Simulation summary

crystal; system; functional; remark; log10 A (s⁻¹), reaction from the adsorbed state, 250 °C; log10(k/s⁻¹) from the adsorbed state at 250 °C
bare Ru(0001); reaction SiMe2(nBu)(NMe2) → SiMe2(nBu)* + NMe2* (SiMe2(nBu)(NMe2) = butyl(dimethylamino)dimethylsilane), 1.01 nm² cell, gas at 10 Pa; transition-state theory on r2SCAN+rVV10; "this method missed its lab check on sticking probabilities; a lower path may exist; crowded by its periodic images; with estimated vibrations"; 12.2; 2.5
amorphous SiO2 with Si-bound CH3 groups at an areal density of 4.1 nm⁻²; reaction MoOCl4 → MoOCl3* + Cl* (opening one of the surface's Si-O bonds), supercell area 1.45 nm², p_gas = 10 Pa; transition-state theory on r2SCAN+rVV10; "this method missed its lab check on sticking probabilities; a higher saddle may lie on the way; may include the release of crowding strain; one patch of a glass that a learned potential made; the slab may have a lower form; with estimated vibrations"; 12.7; -0.6